[r2SCAN+rVV10] SrAgBr6 (space group P-1): net spin moment = 0.00 μB per atom
[r2SCAN+U] Cu3BrF4 (space group P-1, No. 2): net spin moment = 0.00 μB per atom
[r2SCAN meta-GGA] AgPtF6 (silver platinum fluoride) (space group C2/m, No. 12): net spin moment = 0.00 μB per atom
[r2SCAN meta-GGA] intermetallic Ta2NbMn9 (space group P1, No. 1): net spin moment = 0.35 μB per atom
[r2SCAN meta-GGA] Ba3Rh2ZrO9 (space group P63/mmc): net spin moment = 0.13 μB per atom
[r2SCAN meta-GGA] Li3PaPu3S8 (lithium protactinium plutonium sulfide) (space group R-3m, No. 166): net spin moment = 1.07 μB per atom
[r2SCAN meta-GGA] TaNi9Sb2 (space group P4/mmm): net spin moment = 0.00 μB per atom
[r2SCAN+rVV10] BaRuCl6 (barium ruthenium chloride) (space group C2/c, No. 15): net spin moment = 0.00 μB per atom
[r2SCAN+rVV10] FeTaNb2Se10 (space group Pm): net spin moment = 0.17 μB per atom
[r2SCAN meta-GGA] La2YFe9 (space group R-3m): net spin moment = 1.73 μB per atom
[r2SCAN+U] BaMnMo2O8 (barium manganese molybdenum oxide) (space group R-3, No. 148): net spin moment = 0.00 μB per atom
[r2SCAN+U] Rb2TiF5 (rubidium titanium fluoride) (space group Immm, No. 71): net spin moment = 0.00 μB per atom
[r2SCAN meta-GGA] intermetallic Fe3Ir3Ga2 (space group Pmmm, No. 47): net spin moment = 0.00 μB per atom
[r2SCAN+U] CsKMoF6 (space group P-31c): net spin moment = 0.22 μB per atom
[r2SCAN meta-GGA] YZr5O12 (yttrium zirconium oxide) (space group P1, No. 1): net spin moment = 0.06 μB per atom
[r2SCAN meta-GGA] CaYSi2 (calcium yttrium silicide) (space group Cmcm, No. 63): net spin moment = 0.00 μB per atom